DFT results

the aqueous cleavage of the Si-O bond of Si(OH)2F-OSiH3 (a cluster model of SiO2) by H3PO4 (no further explicit waters, etchant at 1 mol/L, associative path) was studied in ωB97M-V/SMD//B3LYP-D4 (remark: this method missed its lab check), where its ΔE_elec of the product complex vs. separated reactants equals -22.1 kJ/mol.
the cleavage of the Sn-O bond in SnF3-OSi(OH)3 (a model cluster for Sn silicate) by aqueous H3PO4 (3 further explicit waters, etchant at 1 mol/L, a path on which the metal first binds the new group) was studied in ωB97M-V/SMD//B3LYP-D4 (remark: this method missed its lab check; includes the metal's uptake of water; the metal may hold too few waters; forms with a further bridge, which can be much lower, were left out), where its ΔE_elec of the product complex vs. separated reactants equals -207.8 kJ/mol.